## ordered Ba0.5Ca0.5Sb2 (Pm), neutral Ca-on-Sb antisite (CaSb) (site 1 of 4), 24-atom cell
PBEsol results
mean outward shift of the defect site's first shell of neighbours: 0.022 Å
largest shift of a host atom: 0.295 Å

## AuInSn (R-3m), (10-11) face, 8.0 Å film
PBEsol results
surface energy: 0.67 J/m2

## GeHf2N4 (Pm)
PBEsol results
volume: 15.0 Å³/atom

## wurtzite aluminum nitride (P6_3mc), (10-10) face, 8.1 Å film
RPBE results
electron affinity: 2.93 eV
measured: AlN (wurtzite, P63mc): electron affinity = 1.9 eV (298 K)

## 3R-calcium disilicide (R-3m), (10-11) face, 6.5 Å film
r2SCAN results
remark: doubtful: it includes the strain energy of another functional's geometry
surface energy: 1.01 J/m2

## ReMo3S3Se2Te3 (Cm)
r2SCAN+D3(BJ)-ATM results
density of states within about 0.4 eV of the Fermi level: 0.216 states/eV per atom

## ordered FeS0.5Se0.5 (P4mm), free-standing 2D crystal, 1 layer
LDA results
density of states within about 0.2 eV of the Fermi level: 0.615 states/eV per atom

## CuInTe2 (P-4m2), sheet, 3 layers
PET-OMat-S+D3(BJ) (machine-learned potential) results
cleavage energy: 0.51 J/m2

## BiSbSeTe2 (R3m), free-standing 2D crystal, 3 layers
rSCAN results
remark: doubtful
electron affinity: 4.48 eV

## PtCu2Al6 (P-3m1), Si at the Al position (SiAl) (next to 1 Cu and 3 Pt), 16.7% Si
revTPSS results
density of states within about 0.4 eV of the Fermi level: 0.283 states/eV per atom

## TiNbSi4 (F222), (110) face, 6.2 Å film
PBEsol results
surface energy: 2.69 J/m2

## WC-type NbN (P-6m2), (11-20) surface, 5.9 Å film
optB88-vdW results
remark: doubtful: it includes the strain energy of another functional's geometry
surface energy: 3.19 J/m2

## MoReS2Te2 (Cm), free-standing 2D crystal, 1 layer
r2SCAN+rVV10 results
remark: doubtful
work function: 3.76 eV

## Al3N2P (Imm2), neutral N vacancy, 30-atom cell
PBE results
remark: doubtful
net spin moment of the cell: 0.973 μB

## zinc silicon nitride (ZnSiN2) (P3m1), (11-20) face, 10.7 Å film
PBE results
ionization energy: 5.04 eV

## CdGa4As4Se (R3m), (11-20) surface, 4.1 Å film
PBE results
electron affinity: 3.68 eV

## MgCd2ZnO4 (P3m1), neutral O vacancy (next to 4 Cd), 32-atom cell
PBEsol results
mean outward shift of the defect site's first shell of neighbours: -0.264 Å
largest shift of a host atom: 0.267 Å

## HfZr2TiO8 (Pm), neutral Zr vacancy (site 1 of 2), 24-atom cell, from the pure elements
PBE results
remark: doubtful
defect formation energy: 16.24 eV

## ordered Cd0.5Hg0.5BeS2 (P3m1), (11-20) face, 5.6 Å film
r2SCAN+D3(BJ)-ATM results
remark: doubtful: it includes the strain energy of another functional's geometry
surface energy: 0.34 J/m2

## Nb3Co4Al5 (Pm)
SevenNet-0 (machine-learned potential) results
bulk modulus: 161 GPa

## L10 NiFe, (110) face, 8.7 Å film
PBEsol results
net moment: 1.69 μB/atom

## Cu3Au-type TiZn3, (111) face, 11.1 Å film
PBE results
density of states within about 0.2 eV of the Fermi level: 0.803 states/eV per atom

## potassium tetrafluoroiodate (KIF4) (Fmmm), Se at the I position (SeI), 1 in 4
r2SCAN results
net spin moment of the cell: 1.001 μB
largest spin moment on one atom: 0.514 μB

## LaMnSi2 (Cmcm), Ce at the La position (CeLa), under -1% of biaxial strain in the (010) plane, 1 in 8
PBEsol results
lattice constant a: 4.066 Å
lattice constant b: 17.57 Å
lattice constant c: 3.952 Å
mean distance from the doped site to its 14 nearest neighbours: 3.133 Å
change in volume per atom: -0.573 %